DFT (r2SCAN) gives SrGaSi (Pmma) ((1,1) superlattice) a mean bond length at the Ga site for 3-fold coordination of 2.529 angstrom.